Computed values

rhombohedral Ba$_{4}$Co$_{2}$Ga$_{2}$O$_{11}$ (R-3m)
functional: r2SCAN+U
formation energy per atom: -2.2 eV/atom